Computed values

According to G0W0 from r2SCAN (with r2SCAN's spin-orbit coupling added), Sn₃Ca₂O₈ in #12 has a calculated smallest direct gap from G0W0 with spin-orbit coupling of 5.27 eV and a calculated ΔEg (direct minus fundamental, SOC-corrected G0W0) of 0.30 eV. According to G0W0 from r2SCAN (with r2SCAN's spin-orbit coupling added), Sb₂TeSe₂ in #166 has a calculated smallest direct gap from G0W0 with spin-orbit coupling of 0.51 eV and a calculated ΔEg (direct minus fundamental, SOC-corrected G0W0) of 0.00 eV. At the G0W0 from r2SCAN (with r2SCAN's spin-orbit coupling added) level, AlCdSbS in #160 shows a calculated smallest direct gap from G0W0 with spin-orbit coupling of 1.12 eV and a calculated ΔEg (direct minus fundamental, SOC-corrected G0W0) of 0.00 eV. According to G0W0 from r2SCAN (with r2SCAN's spin-orbit coupling added), Ba₃BO₃P in #194 has a calculated smallest direct gap from G0W0 with spin-orbit coupling of 3.04 eV and a calculated ΔEg (direct minus fundamental, SOC-corrected G0W0) of 0.15 eV. At the G0W0 from r2SCAN (with r2SCAN's spin-orbit coupling added) level, Rb2(SH)Br in P21/m shows a calculated smallest direct gap from G0W0 with spin-orbit coupling of 6.17 eV and a calculated ΔEg (direct minus fundamental, SOC-corrected G0W0) of 0.00 eV. According to G0W0 from r2SCAN (with r2SCAN's spin-orbit coupling added), ordered ZnTe₀.₈Se₀.₂ in #156 has a calculated smallest direct gap from G0W0 with spin-orbit coupling of 1.49 eV and a calculated ΔEg (direct minus fundamental, SOC-corrected G0W0) of 0.00 eV. At the G0W0 from r2SCAN (with r2SCAN's spin-orbit coupling added) level, InSe2 in C2/m shows a calculated smallest direct gap from G0W0 with spin-orbit coupling of 1.37 eV and a calculated ΔEg (direct minus fundamental, SOC-corrected G0W0) of 0.35 eV. At the G0W0 from r2SCAN (with r2SCAN's spin-orbit coupling added) level, Zn4TeSe3 in I-42m shows a calculated smallest direct gap from G0W0 with spin-orbit coupling of 2.38 eV and a calculated ΔEg (direct minus fundamental, SOC-corrected G0W0) of 0.00 eV. According to G0W0 from r2SCAN (with r2SCAN's spin-orbit coupling added), CdZn4Se5 in R3m has a calculated smallest direct gap from G0W0 with spin-orbit coupling of 2.10 eV and a calculated ΔEg (direct minus fundamental, SOC-corrected G0W0) of 0.00 eV. At the G0W0 from r2SCAN level, LiSiF₅ in #15 shows a calculated smallest direct gap from G0W0 with spin-orbit coupling of 13.58 eV and a calculated ΔEg (direct minus fundamental, SOC-corrected G0W0) of 0.00 eV. At the G0W0 from r2SCAN (with r2SCAN's spin-orbit coupling added) level, palladium sulfite (PdSO₃) in #12 shows a calculated smallest direct gap from G0W0 with spin-orbit coupling of 2.91 eV and a calculated ΔEg (direct minus fundamental, SOC-corrected G0W0) of 0.35 eV. At the G0W0 from r2SCAN (with r2SCAN's spin-orbit coupling added) level, VIn₃O₇ in #63 shows a calculated smallest direct gap from G0W0 with spin-orbit coupling of 2.94 eV and a calculated ΔEg (direct minus fundamental, SOC-corrected G0W0) of 0.20 eV. According to G0W0 from r2SCAN (with r2SCAN's spin-orbit coupling added), Zn₂CaP₂ in #164 has a calculated smallest direct gap from G0W0 with spin-orbit coupling of 2.03 eV and a calculated ΔEg (direct minus fundamental, SOC-corrected G0W0) of 0.27 eV. At the G0W0 from r2SCAN (with r2SCAN's spin-orbit coupling added) level, ordered Sr₀.₈Ca₀.₂O in #87 shows a calculated smallest direct gap from G0W0 with spin-orbit coupling of 5.83 eV and a calculated ΔEg (direct minus fundamental, SOC-corrected G0W0) of 0.10 eV. According to G0W0 from r2SCAN (with r2SCAN's spin-orbit coupling added), B3 aluminum arsenide has a calculated smallest direct gap from G0W0 with spin-orbit coupling of 3.16 eV and a calculated ΔEg (direct minus fundamental, SOC-corrected G0W0) of 0.81 eV. At the G0W0 from r2SCAN (with r2SCAN's spin-orbit coupling added) level, Mg2GeSiN4 in Pmn21 shows a calculated smallest direct gap from G0W0 with spin-orbit coupling of 4.56 eV and a calculated ΔEg (direct minus fundamental, SOC-corrected G0W0) of 0.00 eV. At the G0W0 from r2SCAN (with r2SCAN's spin-orbit coupling added) level, Hf₂Cs₂O₅ in #12 shows a calculated smallest direct gap from G0W0 with spin-orbit coupling of 6.16 eV and a calculated ΔEg (direct minus fundamental, SOC-corrected G0W0) of 0.00 eV. According to G0W0 from r2SCAN (with r2SCAN's spin-orbit coupling added), YSb₃Te₆ in #11 has a calculated smallest direct gap from G0W0 with spin-orbit coupling of 0.77 eV and a calculated ΔEg (direct minus fundamental, SOC-corrected G0W0) of 0.15 eV. According to G0W0 from r2SCAN (with r2SCAN's spin-orbit coupling added), AuBiO₂ in #11 has a calculated smallest direct gap from G0W0 with spin-orbit coupling of 2.47 eV and a calculated ΔEg (direct minus fundamental, SOC-corrected G0W0) of 0.71 eV. According to G0W0 from r2SCAN (with r2SCAN's spin-orbit coupling added), AgZnInTe3 in I-42d has a calculated smallest direct gap from G0W0 with spin-orbit coupling of 1.13 eV and a calculated ΔEg (direct minus fundamental, SOC-corrected G0W0) of 0.00 eV. At the G0W0 from r2SCAN (with r2SCAN's spin-orbit coupling added) level, Mg₂CaAs₂ in #164 shows a calculated smallest direct gap from G0W0 with spin-orbit coupling of 2.86 eV and a calculated ΔEg (direct minus fundamental, SOC-corrected G0W0) of 0.44 eV. At the G0W0 from r2SCAN (with r2SCAN's spin-orbit coupling added) level, SnMgAsP in #24 shows a calculated smallest direct gap from G0W0 with spin-orbit coupling of 1.79 eV and a calculated ΔEg (direct minus fundamental, SOC-corrected G0W0) of 0.00 eV. At the G0W0 from r2SCAN (with r2SCAN's spin-orbit coupling added) level, Ga₂Ca₃P₄ in #15 shows a calculated smallest direct gap from G0W0 with spin-orbit coupling of 2.11 eV and a calculated ΔEg (direct minus fundamental, SOC-corrected G0W0) of 0.10 eV. According to G0W0 from r2SCAN (with r2SCAN's spin-orbit coupling added), Cd₂HgS₃ in #9 has a calculated smallest direct gap from G0W0 with spin-orbit coupling of 1.60 eV and a calculated ΔEg (direct minus fundamental, SOC-corrected G0W0) of 0.00 eV.